Compound; Symmetry; Theory; Mean atomic volume [A^3/atom]
Th3O5Br2; C2/m; r2SCAN; 22.4
LiZn2Cl5; P21; r2SCAN+rVV10; 23.3